Compound & Symmetry & Method & Result \\
\hline
Zr$_2$ZnSi & P2$_1$/m, no. 11 & r2SCAN meta-GGA & average net Bader charge per Zr atom 1.39 e; average net Bader charge per Zn atom -1.17 e; average net Bader charge per Si atom -1.61 e \\
YPt$_2$Ga$_2$ & I4/mmm, no. 139 & r2SCAN meta-GGA & average net Bader charge per Y atom 1.88 e; average net Bader charge per Pt atom -1.51 e; average net Bader charge per Ga atom 0.57 e \\
BaSrCaMg & P4mm, no. 99 & r2SCAN meta-GGA & average net Bader charge per Ba atom 0.79 e; average net Bader charge per Sr atom 1.01 e; average net Bader charge per Ca atom -0.45 e; average net Bader charge per Mg atom -1.35 e \\
Nb$_5$W$_4$Al & P4/mmm, no. 123 & r2SCAN meta-GGA & average net Bader charge per Nb atom 0.60 e; average net Bader charge per W atom -0.75 e; average net Bader charge per Al atom 0.00 e \\
CaLaNi & Cmcm, no. 63 & r2SCAN meta-GGA & average net Bader charge per Ca atom 0.86 e; average net Bader charge per La atom 0.40 e; average net Bader charge per Ni atom -1.26 e \\
Rb$_2$KAl$_3$F$_{12}$ & R$\bar{3}$m, no. 166 & r2SCAN meta-GGA & average net Bader charge per Rb atom 0.93 e; average net Bader charge per K atom 0.90 e; average net Bader charge per Al atom 2.64 e; average net Bader charge per F atom -0.89 e \\
C6H8N2OS & P21/c & r2SCAN+rVV10 & average net Bader charge per C atom 0.45 e; average net Bader charge per H atom 0.13 e; average net Bader charge per O atom -1.23 e; average net Bader charge per N atom -1.29 e; average net Bader charge per S atom 0.01 e \\
MnRhPt$_2$ & P4/mmm, no. 123 & r2SCAN meta-GGA & average net Bader charge per Mn atom 1.07 e; average net Bader charge per Rh atom -0.08 e; average net Bader charge per Pt atom -0.49 e \\